Relaxed structures from a DFT study of CH2CHCH adsorbed on Si-terminated IrSi(011) (axes b < a < c) precovered with 15.3 Si per nm²

They can include metastable forms and reference structures, such as a clean host or a free molecule. Learned potentials proposed many of the starting structures, and made any amorphous part.

A slab (C3H4Ir48Si72), relaxed in rev-vdW-DF2 with the first 48 atoms held:
127
Lattice="13.176 0 0 -5.5698 11.9409 0 0 0 27.5" pbc="T T F"
Si 6.923 2.416 6
Si -0.296 2.818 6
Si 2.237 5.401 6
Si 8.194 5.803 6
Si -2.449 8.386 6
Si 3.507 8.788 6
Si 6.04 11.371 6
Si -1.179 11.774 6
Ir 0.398 0.6 6.788
Ir 4.62 2.107 6.788
Ir 8.888 3.585 6.788
Ir -0.066 5.092 6.788
Ir 4.201 6.571 6.788
Ir 8.423 8.078 6.788
Ir -0.485 9.556 6.788
Ir 3.737 11.063 6.788
Ir 6.696 0.194 7.05
Ir 10.963 1.672 7.05
Ir 2.009 3.179 7.05
Ir 6.277 4.657 7.05
Ir -2.677 6.164 7.05
Ir 1.59 7.643 7.05
Ir 5.812 9.15 7.05
Ir -3.096 10.628 7.05
Si 2.703 0.961 7.837
Si 8.66 1.364 7.837
Si 11.193 3.947 7.837
Si 3.973 4.349 7.837
Si 6.506 6.932 7.837
Si -0.713 7.334 7.837
Si 1.82 9.917 7.837
Si 7.777 10.319 7.837
Si 12.434 0.724 8.916
Si 5.215 1.126 8.916
Si 7.747 3.709 8.916
Si 0.528 4.111 8.916
Si 3.061 6.694 8.916
Si 9.018 7.096 8.916
Si -1.625 9.68 8.916
Si 4.331 10.082 8.916
Ir 10.131 0.415 9.704
Ir 1.222 1.894 9.704
Ir 5.444 3.401 9.704
Ir 9.712 4.879 9.704
Ir 0.758 6.386 9.704
Ir 5.025 7.864 9.704
Ir -3.929 9.371 9.704
Ir 0.339 10.849 9.704
Ir 2.826 4.504 9.93
Ir 3.325 0.013 10.025
Ir 7.537 1.517 9.981
Ir -1.368 2.99 9.982
Ir -1.83 7.495 10.004
Ir 2.451 8.961 9.98
Ir 6.648 10.465 10.016
Ir 7.099 5.97 10.058
Si 3.478 2.334 10.658
Si 9.534 2.636 10.684
Si -1.163 5.264 10.73
Si 0.191 8.601 10.719
Si 2.626 11.24 10.723
Si -4.521 11.607 10.714
Si 4.803 5.629 10.756
Si 7.273 8.275 10.783
Si 0.12 2.042 11.836
Si 6.042 2.458 11.831
Si 8.491 4.984 11.81
Si 1.364 5.527 11.837
Si -0.815 10.946 11.833
Si 5.164 11.365 11.835
Si 3.994 8.035 11.87
Si -3.352 8.408 11.862
Ir 6.721 0.203 12.598
Ir 2.033 3.321 12.628
Ir -2.684 6.144 12.585
Ir 4.041 1.183 12.684
Ir 11.011 1.714 12.69
Ir 1.651 7.75 12.708
Ir 8.3 2.677 12.755
Ir 7.872 7.167 12.843
Ir -1.086 8.672 12.758
Ir 3.231 10.213 12.823
Ir -3.062 10.681 12.813
Ir 7.44 11.703 12.764
Ir -0.588 4.304 12.941
Ir 3.697 5.809 12.867
Ir 5.884 9.233 12.867
Ir 6.27 4.664 13.052
Si 4.295 3.456 13.414
Si 10.292 3.867 13.401
Si 9.096 0.498 13.538
Si 0.865 9.963 13.543
Si 1.817 0.972 13.559
Si 8.241 9.473 13.635
Si -0.363 6.592 13.652
Si 5.623 6.921 13.752
Si 0.725 3.571 14.837
Si 7.971 4.088 14.796
Si 12.19 0.782 14.886
Si 2.679 4.745 14.917
Si 9.709 5.833 14.88
Si 6.596 0.369 15.032
Si 4.477 1.244 15.047
Si 1.899 6.964 15.021
Si 2.73 9.113 15.043
Si 4.998 8.796 15.224
Si -0.951 9.03 15.242
Si 6.554 10.463 15.182
Si -2.747 10.617 15.245
Si 8.398 1.83 15.421
Si 10.728 2.513 15.428
Si 8.141 7.479 15.368
Si -1.334 4.791 15.541
Si 5.953 4.814 15.628
Si 1.101 1.468 15.696
Si 4.131 3.364 16.127
Si -0.222 6.879 16.115
Si 0.957 10.219 16.141
Si 8.513 9.626 16.247
C 3.429 0.222 16.297
Si 6.048 7.026 16.441
C 2.456 1.169 17.042
H -1.412 11.752 17.029
C 3.185 2.442 17.573
H 1.996 0.655 17.907
H 2.486 3.137 18.063
H 3.939 2.134 18.319

A slab (C3H4Ir48Si72), relaxed in rev-vdW-DF2 with the first 48 atoms held:
127
Lattice="13.176 0 0 -5.5698 11.9409 0 0 0 27.5" pbc="T T F"
Si 6.923 2.416 6
Si -0.296 2.818 6
Si 2.237 5.401 6
Si 8.194 5.803 6
Si -2.449 8.386 6
Si 3.507 8.788 6
Si 6.04 11.371 6
Si -1.179 11.774 6
Ir 0.398 0.6 6.788
Ir 4.62 2.107 6.788
Ir 8.888 3.585 6.788
Ir -0.066 5.092 6.788
Ir 4.201 6.571 6.788
Ir 8.423 8.078 6.788
Ir -0.485 9.556 6.788
Ir 3.737 11.063 6.788
Ir 6.696 0.194 7.05
Ir 10.963 1.672 7.05
Ir 2.009 3.179 7.05
Ir 6.277 4.657 7.05
Ir -2.677 6.164 7.05
Ir 1.59 7.643 7.05
Ir 5.812 9.15 7.05
Ir -3.096 10.628 7.05
Si 2.703 0.961 7.837
Si 8.66 1.364 7.837
Si 11.193 3.947 7.837
Si 3.973 4.349 7.837
Si 6.506 6.932 7.837
Si -0.713 7.334 7.837
Si 1.82 9.917 7.837
Si 7.777 10.319 7.837
Si 12.434 0.724 8.916
Si 5.215 1.126 8.916
Si 7.747 3.709 8.916
Si 0.528 4.111 8.916
Si 3.061 6.694 8.916
Si 9.018 7.096 8.916
Si -1.625 9.68 8.916
Si 4.331 10.082 8.916
Ir 10.131 0.415 9.704
Ir 1.222 1.894 9.704
Ir 5.444 3.401 9.704
Ir 9.712 4.879 9.704
Ir 0.758 6.386 9.704
Ir 5.025 7.864 9.704
Ir -3.929 9.371 9.704
Ir 0.339 10.849 9.704
Ir 2.829 4.491 9.928
Ir 6.641 10.449 9.94
Ir 3.311 0.008 10.003
Ir 7.529 1.508 10
Ir -1.357 3.005 9.96
Ir 7.107 5.963 10.035
Ir -1.845 7.484 10.014
Ir 2.435 8.946 9.958
Si 3.486 2.313 10.696
Si 9.518 2.664 10.666
Si -1.19 5.285 10.711
Si 7.301 8.263 10.715
Si 0.182 8.6 10.706
Si 2.615 11.216 10.748
Si -4.571 11.604 10.747
Si 4.807 5.62 10.753
Si 0.142 2.002 11.822
Si 8.536 4.96 11.83
Si 1.348 5.435 11.825
Si 3.918 7.998 11.823
Si -0.825 10.939 11.817
Si 5.17 11.323 11.785
Si 6.028 2.454 11.855
Si -3.354 8.313 11.857
Ir 10.967 1.643 12.461
Ir 2.086 3.24 12.643
Ir 5.876 9.203 12.633
Ir -3.126 10.618 12.583
Ir 6.683 0.171 12.653
Ir 4.08 1.194 12.714
Ir -0.598 4.141 12.749
Ir -2.695 6.088 12.722
Ir 1.625 7.698 12.687
Ir -1.088 8.654 12.725
Ir 8.303 2.673 12.763
Ir 3.653 5.788 12.832
Ir 7.865 7.165 12.783
Ir 6.256 4.701 12.874
Ir 3.243 10.201 12.859
Ir 7.467 11.754 12.912
Si 9.123 0.505 13.516
Si 4.327 3.477 13.612
Si 10.353 3.734 13.589
Si -0.414 6.472 13.59
Si 8.19 9.478 13.626
Si 0.864 9.911 13.552
Si 1.831 1.013 13.692
Si 5.591 6.976 13.656
Si 12.047 1.323 14.647
Si 7.828 4.141 14.756
Si 2.183 4.217 14.914
Si 1.973 6.674 14.886
Si 4.992 9.222 14.888
Si 9.657 5.781 15.009
Si -2.851 10.428 15.009
Si 6.459 0.353 15.08
Si -0.112 3.565 15.066
Si 2.646 8.928 15.058
Si 4.413 1.442 15.215
Si -0.956 9.032 15.214
Si 6.688 10.851 15.242
Si 8.22 1.851 15.312
Si 7.991 7.429 15.291
Si 5.737 4.99 15.369
Si 10.411 2.49 15.889
Si -0.177 6.894 15.946
Si 2.372 0.622 15.975
Si 0.913 10.173 16.145
Si 4.086 3.561 16.198
Si 5.786 7.218 16.17
Si 8.472 9.537 16.161
Si -1.573 5.083 16.365
C 10.482 2.479 17.76
H 10.12 1.53 18.182
C -1.809 4.794 18.237
C 10.871 3.437 18.616
H -2.496 5.575 18.615
H -0.844 4.998 18.736
H 10.831 3.228 19.694

A slab (C3H4Ir48Si72), relaxed in rev-vdW-DF2 with the first 48 atoms held:
127
Lattice="13.176 0 0 -5.5698 11.9409 0 0 0 27.5" pbc="T T F"
Si 6.923 2.416 6
Si -0.296 2.818 6
Si 2.237 5.401 6
Si 8.194 5.803 6
Si -2.449 8.386 6
Si 3.507 8.788 6
Si 6.04 11.371 6
Si -1.179 11.774 6
Ir 0.398 0.6 6.788
Ir 4.62 2.107 6.788
Ir 8.888 3.585 6.788
Ir -0.066 5.092 6.788
Ir 4.201 6.571 6.788
Ir 8.423 8.078 6.788
Ir -0.485 9.556 6.788
Ir 3.737 11.063 6.788
Ir 6.696 0.194 7.05
Ir 10.963 1.672 7.05
Ir 2.009 3.179 7.05
Ir 6.277 4.657 7.05
Ir -2.677 6.164 7.05
Ir 1.59 7.643 7.05
Ir 5.812 9.15 7.05
Ir -3.096 10.628 7.05
Si 2.703 0.961 7.837
Si 8.66 1.364 7.837
Si 11.193 3.947 7.837
Si 3.973 4.349 7.837
Si 6.506 6.932 7.837
Si -0.713 7.334 7.837
Si 1.82 9.917 7.837
Si 7.777 10.319 7.837
Si 12.434 0.724 8.916
Si 5.215 1.126 8.916
Si 7.747 3.709 8.916
Si 0.528 4.111 8.916
Si 3.061 6.694 8.916
Si 9.018 7.096 8.916
Si -1.625 9.68 8.916
Si 4.331 10.082 8.916
Ir 10.131 0.415 9.704
Ir 1.222 1.894 9.704
Ir 5.444 3.401 9.704
Ir 9.712 4.879 9.704
Ir 0.758 6.386 9.704
Ir 5.025 7.864 9.704
Ir -3.929 9.371 9.704
Ir 0.339 10.849 9.704
Ir -1.365 2.99 9.93
Ir 3.32 0.024 10.024
Ir 7.533 1.507 10.012
Ir 2.825 4.483 9.963
Ir 7.106 5.981 10.015
Ir -1.827 7.482 9.995
Ir 2.436 8.956 9.965
Ir 6.646 10.467 9.97
Si 9.537 2.652 10.639
Si 3.488 2.31 10.736
Si 7.293 8.278 10.712
Si 0.174 8.608 10.727
Si -4.548 11.616 10.73
Si -1.151 5.242 10.769
Si 4.805 5.626 10.763
Si 2.621 11.222 10.774
Si 0.138 2.088 11.797
Si 6.016 2.419 11.842
Si 8.52 4.991 11.796
Si 1.35 5.48 11.839
Si 3.934 8.023 11.837
Si -3.338 8.37 11.819
Si 5.157 11.359 11.82
Si -0.785 11.001 11.852
Ir 11.026 1.703 12.536
Ir -2.676 6.162 12.591
Ir -3.091 10.616 12.624
Ir 6.746 0.223 12.705
Ir 8.294 2.676 12.706
Ir 6.246 4.698 12.732
Ir 1.642 7.744 12.687
Ir 5.872 9.204 12.681
Ir 4.065 1.254 12.82
Ir 2.04 3.298 12.785
Ir 7.871 7.17 12.758
Ir -1.057 8.701 12.797
Ir 3.647 5.797 12.857
Ir 3.263 10.237 12.893
Ir 7.472 11.709 12.863
Ir -0.585 4.331 13.03
Si 10.275 3.867 13.334
Si 1.768 0.98 13.611
Si 4.378 3.532 13.617
Si 5.612 6.94 13.648
Si 8.209 9.458 13.601
Si 0.895 9.96 13.59
Si 9.132 0.562 13.664
Si -0.342 6.609 13.677
Si 12.136 1.244 14.643
Si 0.597 3.113 14.803
Si 8.202 3.743 14.923
Si 9.757 5.762 14.896
Si 2.033 6.76 14.901
Si 5.096 9.106 14.969
Si -2.713 10.148 14.975
Si 6.706 0.383 15.107
Si 2.555 4.433 15.065
Si 2.74 8.986 15.088
Si 4.726 1.552 15.235
Si 6.129 4.872 15.192
Si 6.753 10.781 15.239
Si 8.043 7.369 15.261
Si -0.818 8.833 15.337
Si -1.337 4.684 15.527
Si 2.786 0.425 15.645
Si 8.668 1.544 15.915
Si -0.063 6.682 16.143
Si 10.945 2.536 16.245
Si 5.884 7.038 16.183
Si 8.554 9.465 16.163
Si 0.98 10.169 16.171
Si 4.444 3.637 16.266
C 8.704 1.003 17.773
H 3.145 11.835 17.756
C 10.911 2.165 18.068
H 7.739 1.266 18.243
C 9.851 1.513 18.587
H 11.717 2.502 18.729
H 9.802 1.327 19.668

A slab (C3H4Ir48Si72), relaxed in rev-vdW-DF2 with the first 48 atoms held:
127
Lattice="13.176 0 0 -5.5698 11.9409 0 0 0 27.5" pbc="T T F"
Si 6.923 2.416 6
Si -0.296 2.818 6
Si 2.237 5.401 6
Si 8.194 5.803 6
Si -2.449 8.386 6
Si 3.507 8.788 6
Si 6.04 11.371 6
Si -1.179 11.774 6
Ir 0.398 0.6 6.788
Ir 4.62 2.107 6.788
Ir 8.888 3.585 6.788
Ir -0.066 5.092 6.788
Ir 4.201 6.571 6.788
Ir 8.423 8.078 6.788
Ir -0.485 9.556 6.788
Ir 3.737 11.063 6.788
Ir 6.696 0.194 7.05
Ir 10.963 1.672 7.05
Ir 2.009 3.179 7.05
Ir 6.277 4.657 7.05
Ir -2.677 6.164 7.05
Ir 1.59 7.643 7.05
Ir 5.812 9.15 7.05
Ir -3.096 10.628 7.05
Si 2.703 0.961 7.837
Si 8.66 1.364 7.837
Si 11.193 3.947 7.837
Si 3.973 4.349 7.837
Si 6.506 6.932 7.837
Si -0.713 7.334 7.837
Si 1.82 9.917 7.837
Si 7.777 10.319 7.837
Si 12.434 0.724 8.916
Si 5.215 1.126 8.916
Si 7.747 3.709 8.916
Si 0.528 4.111 8.916
Si 3.061 6.694 8.916
Si 9.018 7.096 8.916
Si -1.625 9.68 8.916
Si 4.331 10.082 8.916
Ir 10.131 0.415 9.704
Ir 1.222 1.894 9.704
Ir 5.444 3.401 9.704
Ir 9.712 4.879 9.704
Ir 0.758 6.386 9.704
Ir 5.025 7.864 9.704
Ir -3.929 9.371 9.704
Ir 0.339 10.849 9.704
Ir 2.429 8.957 9.947
Ir 6.645 10.457 9.945
Ir 3.32 0.014 10.011
Ir 7.528 1.502 10.006
Ir -1.363 2.995 9.961
Ir 2.842 4.49 9.979
Ir 7.117 5.967 10.028
Ir -1.845 7.487 10.026
Si 3.483 2.303 10.711
Si 9.517 2.664 10.68
Si -1.203 5.283 10.68
Si 4.832 5.629 10.733
Si 7.314 8.258 10.717
Si 0.158 8.633 10.689
Si -4.55 11.6 10.725
Si 2.617 11.213 10.778
Si 0.145 1.985 11.807
Si 8.563 4.984 11.838
Si 1.34 5.383 11.789
Si 3.883 7.986 11.797
Si -0.81 10.938 11.844
Si 5.146 11.338 11.799
Si 6.027 2.439 11.857
Si -3.347 8.316 11.88
Ir 10.984 1.66 12.504
Ir 1.586 7.668 12.556
Ir 5.832 9.168 12.568
Ir -3.116 10.616 12.574
Ir 6.705 0.186 12.712
Ir 4.071 1.2 12.744
Ir -0.596 4.177 12.725
Ir 8.299 2.687 12.76
Ir 2.052 3.232 12.756
Ir 6.228 4.708 12.833
Ir 3.607 5.758 12.817
Ir -2.695 6.109 12.783
Ir 7.85 7.198 12.819
Ir -1.074 8.626 12.762
Ir 7.444 11.699 12.844
Ir 3.233 10.198 12.937
Si 9.129 0.539 13.585
Si 4.333 3.479 13.641
Si 10.365 3.777 13.6
Si -0.351 6.435 13.588
Si 5.549 6.985 13.64
Si 8.166 9.495 13.627
Si 0.852 9.897 13.585
Si 1.811 0.907 13.713
Si 0.438 3.149 14.645
Si 12.007 1.336 14.698
Si 7.789 4.125 14.715
Si 2.156 6.721 14.666
Si 4.907 9.349 14.788
Si 9.365 5.899 14.926
Si -2.878 10.416 15.006
Si 6.497 0.412 15.142
Si 2.355 4.384 15.075
Si 4.406 1.438 15.224
Si 2.585 8.984 15.187
Si 6.642 10.937 15.232
Si -1.065 8.943 15.256
Si 8.373 1.895 15.419
Si 5.754 5.009 15.367
Si 7.782 7.546 15.368
Si 10.567 2.977 15.85
Si 2.372 0.592 16.024
Si -0.492 6.721 15.971
Si 5.565 7.264 16.131
Si 8.399 9.63 16.18
Si 0.789 10.179 16.155
Si 4.194 3.55 16.289
Si -2.244 5.234 16.595
H 1.011 5.752 17.74
C 0.296 6.596 17.722
H 0.867 7.5 17.989
C -2.009 5.755 18.376
C -0.835 6.349 18.692
H 10.431 5.577 19.165
H -0.66 6.679 19.725

A slab (C3H4Ir48Si72), relaxed in rev-vdW-DF2 with the first 48 atoms held:
127
Lattice="13.176 0 0 -5.5698 11.9409 0 0 0 27.5" pbc="T T F"
Si 6.923 2.416 6
Si -0.296 2.818 6
Si 2.237 5.401 6
Si 8.194 5.803 6
Si -2.449 8.386 6
Si 3.507 8.788 6
Si 6.04 11.371 6
Si -1.179 11.774 6
Ir 0.398 0.6 6.788
Ir 4.62 2.107 6.788
Ir 8.888 3.585 6.788
Ir -0.066 5.092 6.788
Ir 4.201 6.571 6.788
Ir 8.423 8.078 6.788
Ir -0.485 9.556 6.788
Ir 3.737 11.063 6.788
Ir 6.696 0.194 7.05
Ir 10.963 1.672 7.05
Ir 2.009 3.179 7.05
Ir 6.277 4.657 7.05
Ir -2.677 6.164 7.05
Ir 1.59 7.643 7.05
Ir 5.812 9.15 7.05
Ir -3.096 10.628 7.05
Si 2.703 0.961 7.837
Si 8.66 1.364 7.837
Si 11.193 3.947 7.837
Si 3.973 4.349 7.837
Si 6.506 6.932 7.837
Si -0.713 7.334 7.837
Si 1.82 9.917 7.837
Si 7.777 10.319 7.837
Si 12.434 0.724 8.916
Si 5.215 1.126 8.916
Si 7.747 3.709 8.916
Si 0.528 4.111 8.916
Si 3.061 6.694 8.916
Si 9.018 7.096 8.916
Si -1.625 9.68 8.916
Si 4.331 10.082 8.916
Ir 10.131 0.415 9.704
Ir 1.222 1.894 9.704
Ir 5.444 3.401 9.704
Ir 9.712 4.879 9.704
Ir 0.758 6.386 9.704
Ir 5.025 7.864 9.704
Ir -3.929 9.371 9.704
Ir 0.339 10.849 9.704
Ir -1.366 2.993 9.912
Ir 6.657 10.46 9.945
Ir 3.322 0.026 10.027
Ir 7.526 1.505 10
Ir 2.822 4.489 9.962
Ir 7.101 5.969 10.035
Ir -1.829 7.483 10
Ir 2.427 8.951 9.966
Si 9.515 2.674 10.645
Si 3.475 2.328 10.716
Si 7.33 8.246 10.725
Si 0.179 8.605 10.727
Si -4.56 11.627 10.737
Si -1.161 5.241 10.765
Si 4.808 5.616 10.767
Si 2.621 11.218 10.775
Si 0.155 2.094 11.804
Si 8.536 5.001 11.819
Si 1.375 5.509 11.846
Si 3.885 7.989 11.805
Si -3.331 8.362 11.846
Si -0.792 11.004 11.846
Si 5.172 11.344 11.785
Si 6.01 2.475 11.86
Ir 11.017 1.705 12.404
Ir 5.848 9.166 12.511
Ir -2.683 6.149 12.615
Ir -3.1 10.649 12.628
Ir 6.734 0.227 12.692
Ir 8.3 2.693 12.723
Ir 4.058 1.25 12.757
Ir 2.015 3.32 12.81
Ir 3.658 5.796 12.849
Ir 1.658 7.768 12.751
Ir -1.06 8.707 12.771
Ir 6.271 4.731 12.887
Ir 7.886 7.224 12.911
Ir 3.289 10.255 12.927
Ir 7.462 11.736 12.881
Ir -0.596 4.36 13.031
Si 8.147 9.521 13.511
Si 9.167 0.578 13.57
Si 10.323 3.734 13.553
Si 0.884 9.981 13.598
Si 1.817 0.959 13.7
Si 4.347 3.518 13.651
Si -0.354 6.632 13.682
Si 5.579 7.005 13.677
Si 12.024 1.313 14.618
Si 7.869 4.138 14.726
Si 0.514 3.106 14.805
Si 9.494 5.92 14.81
Si 4.998 9.316 14.783
Si 1.931 6.773 14.98
Si -2.794 10.299 14.983
Si 6.531 0.415 15.117
Si 2.429 4.432 15.088
Si 2.658 8.995 15.115
Si 4.481 1.493 15.228
Si -0.91 8.947 15.297
Si 6.695 10.921 15.282
Si 8.377 1.894 15.419
Si 5.838 5.034 15.405
Si -1.483 4.961 15.468
Si 7.897 7.513 15.488
Si 2.528 0.47 15.917
Si 10.608 2.815 15.89
Si -0.164 6.838 16.192
Si 5.644 7.271 16.205
Si 8.479 9.655 16.189
Si 0.912 10.218 16.182
Si 4.252 3.59 16.32
C 1.675 0.633 17.564
H 1.49 1.651 17.93
C -4.248 10.086 18.024
H -3.206 9.736 18.139
C -4.373 11.551 18.308
H 8.306 9.492 18.71
H -4.952 11.802 19.206

A slab (Ir48Si72), relaxed in rev-vdW-DF2 with the first 48 atoms held:
120
Lattice="13.176 0 0 -5.5698 11.9409 0 0 0 27.5" pbc="T T F"
Si 6.923 2.416 6
Si -0.296 2.818 6
Si 2.237 5.401 6
Si 8.194 5.803 6
Si -2.449 8.386 6
Si 3.507 8.788 6
Si 6.04 11.371 6
Si -1.179 11.774 6
Ir 0.398 0.6 6.788
Ir 4.62 2.107 6.788
Ir 8.888 3.585 6.788
Ir -0.066 5.092 6.788
Ir 4.201 6.571 6.788
Ir 8.423 8.078 6.788
Ir -0.485 9.556 6.788
Ir 3.737 11.063 6.788
Ir 6.696 0.194 7.05
Ir 10.963 1.672 7.05
Ir 2.009 3.179 7.05
Ir 6.277 4.657 7.05
Ir -2.677 6.164 7.05
Ir 1.59 7.643 7.05
Ir 5.812 9.15 7.05
Ir -3.096 10.628 7.05
Si 2.703 0.961 7.837
Si 8.66 1.364 7.837
Si 11.193 3.947 7.837
Si 3.973 4.349 7.837
Si 6.506 6.932 7.837
Si -0.713 7.334 7.837
Si 1.82 9.917 7.837
Si 7.777 10.319 7.837
Si 12.434 0.724 8.916
Si 5.215 1.126 8.916
Si 7.747 3.709 8.916
Si 0.528 4.111 8.916
Si 3.061 6.694 8.916
Si 9.018 7.096 8.916
Si -1.625 9.68 8.916
Si 4.331 10.082 8.916
Ir 10.131 0.415 9.704
Ir 1.222 1.894 9.704
Ir 5.444 3.401 9.704
Ir 9.712 4.879 9.704
Ir 0.758 6.386 9.704
Ir 5.025 7.864 9.704
Ir -3.929 9.371 9.704
Ir 0.339 10.849 9.704
Ir 2.827 4.49 9.929
Ir 6.645 10.458 9.943
Ir 3.316 0.011 10.007
Ir 7.53 1.502 10.003
Ir -1.361 2.992 9.957
Ir 7.101 5.959 10.031
Ir -1.839 7.501 10.001
Ir 2.427 8.94 9.964
Si -1.189 5.297 10.649
Si 3.482 2.314 10.707
Si 9.517 2.654 10.677
Si 7.306 8.259 10.704
Si 0.184 8.597 10.727
Si -4.558 11.598 10.737
Si 4.801 5.618 10.755
Si 2.617 11.21 10.77
Si 0.15 1.978 11.815
Si 8.504 4.941 11.817
Si 1.357 5.452 11.826
Si 3.884 7.989 11.822
Si -0.811 10.942 11.829
Si 5.156 11.332 11.796
Si 6.03 2.44 11.854
Si -3.36 8.327 11.851
Ir 10.973 1.647 12.499
Ir -0.591 4.133 12.644
Ir -2.703 6.082 12.601
Ir 5.862 9.181 12.579
Ir -3.119 10.615 12.59
Ir 6.7 0.178 12.69
Ir 4.08 1.191 12.724
Ir 2.079 3.232 12.662
Ir 8.297 2.675 12.766
Ir 3.641 5.779 12.828
Ir 7.858 7.166 12.784
Ir 1.618 7.701 12.755
Ir -1.094 8.647 12.752
Ir 6.241 4.697 12.864
Ir 3.251 10.207 12.903
Ir 7.458 11.728 12.882
Si 9.131 0.522 13.58
Si 4.328 3.47 13.615
Si 10.381 3.756 13.587
Si -0.463 6.436 13.598
Si 5.576 6.981 13.644
Si 8.173 9.483 13.62
Si 0.848 9.919 13.586
Si 1.817 0.991 13.691
Si 12.068 1.339 14.675
Si 7.831 4.14 14.733
Si 4.951 9.285 14.815
Si 0.005 3.518 14.901
Si 2.258 4.271 14.93
Si 9.56 5.854 14.855
Si 1.895 6.665 14.951
Si -2.856 10.414 15.013
Si 6.471 0.371 15.116
Si 2.606 8.905 15.084
Si 4.415 1.443 15.22
Si -0.993 8.982 15.248
Si 6.664 10.898 15.242
Si 7.922 7.481 15.308
Si 8.277 1.861 15.387
Si 5.75 5.003 15.363
Si 10.489 2.729 15.942
Si 2.376 0.61 15.972
Si -0.284 6.781 16.015
Si -1.718 4.885 16.12
Si 5.711 7.247 16.148
Si 4.12 3.561 16.22
Si 8.438 9.579 16.162
Si 0.873 10.163 16.15
